Computed values

Calculations on Cs2TlInI4 (#10) with PBEsol yield a mean electron effective mass of 0.42 m_e.
With PET-MAD-S 1.6 (machine-learned potential), we obtain for Zr2RuIn (P4/mmm) a volume of 20.1 Å³/atom.